Simulation summary

The etch step (*Ge)GeCl3 + HF(g) → *GeH + GeCl3F(g) (HF breaking the last Ge-Ge back bond; once the site has reacted with 2 Cl2) on Ge(100)-(2×1):Cl with one Cl per dimer atom (1.28 nm² cell) was studied in r²SCAN+rVV10 (remark: includes the strain of a crowded layer), where its zero-point vibrational energy (ZPVE) correction to the pre-reaction adsorption energy equals 0.05 eV.
Within r²SCAN+rVV10, the reaction Mg(C5H5)2(g) → MgC5H5* + C5H5* (dissociative adsorption; MgC5H5 goes to the Al atom and C5H5 to the N atom) at two top atoms that face each other across a trough (bare Al and bare N) on clean (10-10) face of AlN (1.23 nm² cell) is found to have a zero-point vibrational energy (ZPVE) correction to the adsorption energy of the reactant before it reacts of -0.01 eV.